beta-BeH2O2, substitutional gold on the beryllium site, substitution level 1/8 by PBEsol → total spin magnetic moment of the cell 1 μB, largest on-site spin moment 0.350 μB
Fe3RhSb8 (space group P2/m), neutral vacancy on the iron sublattice (site 2 of 2), 24-atom simulation cell, with respect to the elemental phases by PBEsol → formation energy E_f 1.1 eV
La3CBi (space group Pm-3m) by r²SCAN+SOC → computed band gap 0.0 eV
RuCo2Cu (space group P4/mmm), neutral cobalt on the ruthenium site, 32-atom simulation cell, with respect to the elemental phases by PBEsol → formation energy E_f -0.4 eV
Y2Sc2Ge2N (space group I4/mmm), neutral yttrium on the scandium site, simulation box of 35 atoms by mBEEF → near-Fermi-level density of states (DOS, window half-width ≈ 0.4 eV) 0.592 states/eV per atom
LiCdPSe4 (space group I-4), substitutional lead on the lithium site, substitution level 1/5 by r2SCAN → lattice parameter along the a axis 6.402 Å, length of lattice vector c 9.570 Å, ⟨d⟩ from the doped site to its 4 NNs 2.958 Å, atomic volume change ΔΩ/Ω0 2.942 %
Ba3RhC3N3 (space group P63/m), substitutional boron on the carbon site, substitution level 1/12 by r2SCAN (remark: doubtful: the moment doesn't fit the electron count, so bands are partly filled on this k-mesh) → total spin magnetic moment of the cell 0.875 μB, largest on-site spin moment 0.073 μB
Cd5Zn3S7Te (space group Cm), neutral vacancy on the cadmium sublattice (site 2 of 3), 32-atom simulation cell, with respect to the elemental phases by MACE-MPA-0+D3(BJ) (machine-learned potential) → formation energy E_f 2.3 eV
B2 VRu (space group Pm-3m), Ge substituting for V, 25% Ge by LDA → near-Fermi-level density of states (DOS, window half-width ≈ 0.4 eV) 1.338 states/eV per atom, total spin magnetic moment of the cell 0.001 μB, largest on-site spin moment 0.000 μB
HfTi3Cr2Si4 (space group Amm2) by optB86b-vdW (remark: doubtful: it includes the strain energy of another functional's geometry) → mixing energy relative to Hf2CrSi2 and Ti2CrSi2 in the P4/mbm structure 10.10 meV per atom
Hf3CuZn8 (space group Cm), neutral Zn vacancy (site 1 of 4), 36-atom cell, from the pure elements by r2SCAN → formation energy E_f 0.7 eV
NaICl2 (space group R-3m), neutral iodine on the sodium site, simulation box of 28 atoms by SCAN+rVV10 → total spin magnetic moment of the cell 1.999 μB, largest on-site spin moment 0.803 μB